First-principles data

tetragonal EuSb2O4Br in P4/mmm by r²SCAN => calculated density 6.72 g/cm3, formation energy with respect to competing phases 33 meV/atom, atomisation energy per atom 4.41 eV/atom, N(EF) 0.18 per eV per atom
tetragonal LuPaO4 in I4_1/amd by r²SCAN => calculated density 10.37 g/cm3, formation energy with respect to competing phases -126 meV/atom, atomisation energy per atom 7.66 eV/atom
hexagonal La2O3 by r²SCAN => calculated density 6.59 g/cm3, atomisation energy per atom 6.95 eV/atom; vs measured: density 6.51 g/cm³ (theoretical full density), cohesive energy 7.052 eV per atom (heats of formation)
cubic NaSrBi in F-43m by GGA-PBE => calculated density 4.47 g/cm3, formation energy with respect to competing phases 54 meV/atom, atomisation energy per atom 2.43 eV/atom
hexagonal MnNiGe in P-62m by r²SCAN => calculated density 7.79 g/cm3, atomisation energy per atom 4.25 eV/atom, N(EF) 0.472 per eV per atom
tetragonal CsCuWSe4 in P4/n by r2SCAN+rVV10 => calculated density 5.73 g/cm3, formation energy with respect to competing phases -19 meV/atom, atomisation energy per atom 4.17 eV/atom
tetragonal NiOsO4 in I4_1md by r2SCAN+U => calculated density 8.30 g/cm3, N(EF) 0.192 per eV per atom
tetragonal KCrTe in P4/nmm by r2SCAN+rVV10 => calculated density 4.20 g/cm3, formation energy with respect to competing phases 141 meV/atom, atomisation energy per atom 3.01 eV/atom
cubic CaIrN in P2_13 by GGA-PBE => calculated density 8.99 g/cm3, formation energy with respect to competing phases 345 meV/atom, atomisation energy per atom 5.04 eV/atom, N(EF) 0.31 per eV per atom
tetragonal Pt2CuZn in P4/mmm by r²SCAN => calculated density 15.61 g/cm3, formation energy with respect to competing phases -6 meV/atom, atomisation energy per atom 4.60 eV/atom, N(EF) 0.35 per eV per atom
cubic Ti4Fe3Pd in Im-3m by r²SCAN => calculated density 6.84 g/cm3, formation energy with respect to competing phases 46 meV/atom, atomisation energy per atom 4.87 eV/atom, N(EF) 0.81 per eV per atom
triclinic Rb6V11O28 in P1 by r²SCAN => calculated density 3.62 g/cm3, formation energy with respect to competing phases 37 meV/atom, atomisation energy per atom 5.57 eV/atom
orthorhombic Rb2CrO3 in Cmcm by r2SCAN+U => calculated density 3.77 g/cm3
NbMoS2Br2 in Imm2 by r2SCAN+rVV10 => calculated density 5.30 g/cm3, formation energy with respect to competing phases 19 meV/atom, atomisation energy per atom 4.73 eV/atom
orthorhombic Cs2RhOCl5 in Cmcm by r2SCAN+rVV10 => calculated density 3.80 g/cm3, formation energy with respect to competing phases 65 meV/atom, atomisation energy per atom 3.33 eV/atom
trigonal Na2GeTeO6 in P-31c by GGA-PBE => calculated density 4.51 g/cm3, formation energy with respect to competing phases -38 meV/atom, atomisation energy per atom 4.21 eV/atom
tetragonal BaCuZnAs2 in I-4m2 by r²SCAN => calculated density 6.32 g/cm3, formation energy with respect to competing phases 43 meV/atom, atomisation energy per atom 3.32 eV/atom, N(EF) 0.40 per eV per atom
Th3NbSn3Sb2 in P63/mcm by r²SCAN => calculated density 9.57 g/cm3, formation energy with respect to competing phases 92 meV/atom, atomisation energy per atom 5.00 eV/atom, N(EF) 0.57 per eV per atom
orthorhombic K3SbSe4 in Cmc2_1 by GGA-PBE => calculated density 3.37 g/cm3, formation energy with respect to competing phases -9 meV/atom, atomisation energy per atom 2.84 eV/atom
RbMn3CrO8 in P-3m1 by r2SCAN+rVV10 => calculated density 3.75 g/cm3, atomisation energy per atom 5.07 eV/atom
KNiCl3 in Pm-3m by r2SCAN+U => calculated density 3.01 g/cm3, formation energy with respect to competing phases 44 meV/atom
rhombohedral TlNdSe2 in R-3m by r2SCAN+rVV10 => calculated density 6.90 g/cm3, formation energy with respect to competing phases -29 meV/atom
monoclinic Cr2F5 in C2/m by r2SCAN+U => calculated density 3.31 g/cm3
KBaLaVO5 in P4/n by r²SCAN => calculated density 5.28 g/cm3, formation energy with respect to competing phases 141 meV/atom, atomisation energy per atom 5.71 eV/atom
hexagonal TlYI4 in P-62m by r²SCAN => calculated density 5.11 g/cm3, formation energy with respect to competing phases 4 meV/atom, atomisation energy per atom 3.22 eV/atom
trigonal CsAu3O2 in P-3m1 by r2SCAN+rVV10 => calculated density 8.83 g/cm3, formation energy with respect to competing phases 183 meV/atom, atomisation energy per atom 3.41 eV/atom
monoclinic Na3Tl3Pb2F10 in C2/m by r²SCAN => calculated density 7.21 g/cm3, formation energy with respect to competing phases 44 meV/atom, atomisation energy per atom 3.75 eV/atom
tetragonal Li2EuRh2 in I4/mmm by r²SCAN => calculated density 6.86 g/cm3, formation energy with respect to competing phases 264 meV/atom, atomisation energy per atom 3.28 eV/atom, N(EF) 1.18 per eV per atom
tetragonal YTa2Si2 in P4/mbm by GGA-PBE => calculated density 9.21 g/cm3, formation energy with respect to competing phases 74 meV/atom, atomisation energy per atom 6.53 eV/atom, N(EF) 0.60 per eV per atom
LaNi2B3 in C2/m by GGA-PBE => calculated density 6.48 g/cm3, formation energy with respect to competing phases 75 meV/atom, atomisation energy per atom 5.84 eV/atom, N(EF) 0.47 per eV per atom
BaCrF6 in R-3m by r2SCAN+rVV10 => calculated density 4.62 g/cm3, formation energy with respect to competing phases -109 meV/atom, atomisation energy per atom 4.86 eV/atom
monoclinic LiPO3 in C2/c by r²SCAN => calculated density 2.75 g/cm3, formation energy with respect to competing phases -64 meV/atom, atomisation energy per atom 5.15 eV/atom; vs measured: LiPO3 (phase not stated): density 2.461 g/cm³